Computed values

compound & system & functional & remark & result \\
\hline
the reaction IrCp(CO)2(g) + 2 Al(CH3)3(g) → IrAl(s) + Al(CH3)2Cp(g) + C2H4(g) + 2 CO(g) + 2 CH4(g) & - & ωB97M-V with measured sublimation enthalpies and rev-vdW-DF2's formation energy of the solid & this method missed its lab check & Δ_rH(298 K) -1.52 eV \\
the aqueous cleavage of the Si-N bond of Si(NHSiH3)2F-NHSiH3 (a cluster model of silicon nitride) by OH⁻ & 3 further explicit waters, etchant at 1 mol/L, associative path & ωB97M-V/C-PCM//B3LYP-D4 & this method missed its lab check; the change with temperature is unreliable; ωB97M-V's Si-N barriers are far below those from measured etch rates & log10 of the Eyring rate constant per bond (s⁻¹) at 80 °C and 1 M etchant 4.1 \\
one added water molecule (whole or as two hydroxyls) in amorphous In-Ga-Zn oxide (In:Ga:Zn = 1:3:2) & at a site beside a void where it rests at charge 0 as two hydroxyls, with O bonded to Zn at 2.09 Å, In at 2.27 Å, In at 2.31 Å, and O bonded to Ga at 2.00 Å, Ga at 2.05 Å & HSE06 (relaxed in HSE06) & a learned potential made the glass; not checked against measurements, and a related check on crystals missed; one site in one model & energy change on splitting the molecule into two hydroxyl groups -0.09 eV \\
clean Ge(100)-p(2×2) with buckled dimers & reaction HfCl4 → HfCl3* + Cl* (dissociative adsorption), 1.28 nm² slab cell & transition-state theory on r2SCAN+rVV10 & this method missed its lab check on barriers & log₁₀ of the first-order rate constant for reaction from the adsorbed state, in s⁻¹, at 100 °C 10.3; log₁₀ of the first-order rate constant for reaction from the adsorbed state, in s⁻¹, at 200 °C 10.8; log₁₀ of the first-order rate constant for reaction from the adsorbed state, in s⁻¹, at 300 °C 11.1; log₁₀ of the first-order rate constant for reaction from the adsorbed state, in s⁻¹, at 400 °C 11.4 \\